Interstitial H in wurtzite GaN in P63mc (charge 0, spin 1/2, about C3v symmetry, nucleus: Ga with 4 N at 1.94 to 1.95 Å, 4.06 Å from the atom with the most spin, mean of 3 alike) was studied in HSE06 (remark: this charge is never the stable one), where its e²qQ/h for ⁶⁹Ga equals 2.41 MHz, its ηQ equals 0.37, its N↑ − N↓ in the atom's Voronoi cell equals 0.013 electrons, its s-projected spin magnetization within the atom's PAW sphere equals 0.004 electrons, its Np↑ − Np↓ in the atom's PAW sphere equals 0.010 electrons and its d-orbital spin population in the atom's PAW sphere equals 0.001 electrons.